Calculated properties

[DFT-r2SCAN] Ca2BiSbO6 (space group R-3): total (electronic + ionic) dielectric constant = 23.0
[DFT-PBEsol] scandium aluminum gallium oxide (Sc4Al3GaO12) (space group P-1, no. 2): total (electronic + ionic) dielectric constant = 20.3
[DFT-PBEsol] magnesium gallium tin nitride (MgGa2SnN4) (space group I-42m, no. 121) (remark: doubtful): total (electronic + ionic) dielectric constant = 10.9
[DFT-PBEsol] ZnCd4S3Te2 (space group P1, no. 1) (remark: doubtful): total (electronic + ionic) dielectric constant = 11.3
[DFT-PBEsol] Mg4SSe3 (space group Pm-3m), -1% uniaxial strain along [001]: total (electronic + ionic) dielectric constant = 19.1
[DFT-PBEsol] TaPtAl (space group F-43m) (remark: doubtful): total (electronic + ionic) dielectric constant = 29.4
[DFT-PBEsol] AuSiAs (space group R3m, no. 160), +3% uniaxial strain along [11-20], other dimensions held (remark: doubtful): total (electronic + ionic) dielectric constant = 13.8
[DFT-PBEsol] LuSb2O4Cl (space group P4/mmm, no. 123), +1.6% biaxial strain in the (100) plane: total (electronic + ionic) dielectric constant = 39.9
[DFT-r2SCAN] lanthanum lutetium niobium oxide (LaLuNb2O8) (space group Cm, no. 8), -2% biaxial strain in the (001) plane: total (electronic + ionic) dielectric constant = 35.5
[DFT-r2SCAN] RbAcS2 (space group P63/mmc): total (electronic + ionic) dielectric constant = 10.8
[DFT-r2SCAN] aluminum selenide (Al2Se5) (space group I4/m, no. 87), -1% biaxial strain in the (001) plane: total (electronic + ionic) dielectric constant = 22.1
[DFT-PBEsol] ordered Ba0.8Sr0.2Te (space group R-3m, no. 166): total (electronic + ionic) dielectric constant = 12.6